Computed values

Calculations on triclinic BiCu15MgZn8Ge7S32 (P1, triclinic) (nonmagnetic calculation) with r2SCANh yield a calculated density of 4.42 g cm⁻³.
With r2SCAN, we obtain for rhombohedral neodymium samarium aluminum oxide (NdSmAl2O6) (R32, rhombohedral) a heat of formation of -3.59 eV atom⁻¹.
With G0W0 with spin-orbit coupling, we obtain for rhombohedral scandium indium selenide (ScInSe2) (R-3m, rhombohedral) a computed band-gap energy of 0.89 eV.
With r2SCAN+U+rVV10, we obtain for cubic strontium titanate a net spin moment of 0.00 Bohr magnetons per atom.